SrBiCuS2Se in Cmcm (on the lattice of SrYCuS2Se) was studied in WC, where its conduction-band effective mass equals 0.30 m_e.
Within DFT (LDA), InGaTeS in R3m (Cm configuration, 100% heteroatomic pairs) is found to have a conduction-band effective mass of 0.15 m_e.
Within HSE06+D3(BJ), C18H15BrF3NO in P1 is found to have a conduction-band effective mass of 1.93 m_e.
LiHfIrSn in F-43m was studied in BLYP (remark: doubtful), where its conduction-band effective mass equals 4.55 m_e.
Within TM, MgB2GeO6 in R-3 (shear strain of +1.5% between the [1-100] and [0001] directions) is found to have a conduction-band effective mass of 1.06 m_e.
Within DFT-HSE06, CsKVF2Br4 in I-4m2 (remark: doubtful) is found to have a conduction-band effective mass of 8.92 m_e.
Within DFT-HSE06, Si3C4 in C2/m (shear strain of +1.5% between the [100] and [010] directions) is found to have a conduction-band effective mass of 0.38 m_e.
C26H16Te2 in P2_1/c was studied in r²SCAN+D3(BJ) (remark: doubtful), where its conduction-band effective mass equals 1.50 m_e.
Al3GaBP5 in Cm was studied in DFT-PBEsol, where its conduction-band effective mass equals 0.34 m_e.
Within r²SCAN+D3(BJ), C4H11NO2Te in Pmn21 (remark: doubtful: it relaxed to a cell whose proportions differ from the given one's by over 8%) is found to have a conduction-band effective mass of 0.94 m_e.
Within DFT-r2SCAN, CdHgZn2S4 in P1 is found to have a conduction-band effective mass of 0.14 m_e.
copper(I) dicyanamide (CuC2N3) in Cmcm was studied in rev-vdW-DF2, where its conduction-band effective mass equals 0.38 m_e.
AsCl3 in P21/c (at 8 GPa) was studied in TM, where its conduction-band effective mass equals 1.28 m_e.
Ba3CaHf2Se8 in P-3m1 was studied in DFT (LDA), where its conduction-band effective mass equals 0.40 m_e.
CdCr2SnO6 in R3 was studied in WC, where its conduction-band effective mass equals 0.45 m_e.
Within DFT-r2SCAN, cubic BaTiO3 in Pm-3m is found to have a conduction-band effective mass of 0.64 m_e. Measurements on BaTiO3 (P4mm) find an electron mass of 6.5 m_e.
Within HSE06+D3, hexaiodobenzene (C6I6) (-2.25% (001) biaxial strain, out-of-plane dimension fixed) is found to have a conduction-band effective mass of 0.61 m_e.
zirconium germanate (ZrGeO4) in I4_1/a (-1.5% (001) biaxial strain, out-of-plane dimension fixed) was studied in GLLB-SC, where its conduction-band effective mass equals 0.91 m_e.
wolframite-type gallium tantalate (+2% biaxial strain parallel to (001)) was studied in DFT-PBEsol, where its conduction-band effective mass equals 0.90 m_e.
Within DFT-PBEsol, Ba2Ca4Si3GeO14 in Pm is found to have a conduction-band effective mass of 0.47 m_e.
Al2CS in P-4m2 was studied in HISS, where its conduction-band effective mass equals 0.27 m_e.
Within DFT (LDA), C4H10Se in P2_1 (P = 3 GPa) is found to have a conduction-band effective mass of 0.85 m_e.
Within DFT-r2SCAN, Hf2RuPdP2 in Ama2 (remark: doubtful: two programs disagree under PBEsol) is found to have a conduction-band effective mass of 0.40 m_e.
C7H3ClN2O2 in P-1 (+2.25% biaxial strain parallel to (001)) was studied in r²SCAN+rVV10, where its conduction-band effective mass equals 8.15 m_e.